WRh(110) surface (P4/mmm), 7.7 Å thick by DFT (LDA) -> density of states within about 0.2 eV of the Fermi level 1.072 states/eV per atom